AlPb2TaO6 (space group Pmm2), on the lattice of ScPb2TaO6 by mBJ (remark: doubtful) => harmonic mean of the directional hole effective masses 0.861 m₀
tetragonal Y3Si6N11 (space group P4bm, no. 100), -1.5% biaxial strain in the (110) plane by GFN1-xTB (tight binding) (remark: doubtful) => harmonic mean of the directional hole effective masses 4.245 m₀